Computed values

r2SCAN+rVV10 run on La3SbN in P63/mmc finished: elastic modulus c11 = 105 GPa, elastic modulus c12 = 55.5 GPa, elastic modulus c13 = 30.9 GPa, elastic modulus c33 = 115 GPa, elastic modulus c44 = 30.3 GPa
r2SCAN+U run on La16Ni8O33 in I-4 finished: elastic modulus c16 = 1.4 GPa